Computed values

interstitial H in the near-interface region of the HfO₂/Ga-terminated GaAs(001) system, 0.1 Å into the GaAs from interface 2, the lower cation-terminated (001) face of GaAs against HfO2, bonded to 1 O at charge +1, bonded to 1 Ga + 1 Hf at charge -1
functional: r2SCAN meta-GGA
remark: one site in one model; one charge is only metastable; the H stays a proton, with its electrons on the stack's own atoms; the same calculation in HSE06 missed its lab check
trap energy ET − EV for the +1/0 transition, with respect to the GaAs valence band: 0.88 eV

near-interface arsenic vacancy in the Al₂O₃/Ga-terminated GaAs(001) stack, site 1.7 Å inside GaAs from interface 1, where the upper (001) face of GaAs, terminated by cations, meets Al₂O₃, with 4 Ga nearest neighbours
functional: r2SCAN meta-GGA
remark: one site in one model; a metastable level in HSE06; the defect moves or rebonds away from this site; includes a wider rearrangement of the stack; a lower state of another sort isn't counted; not converged with the cell's size; the same calculation in HSE06 missed its lab check
trap energy ET − EV for the +1/0 transition, with respect to the GaAs valence band: 0.64 eV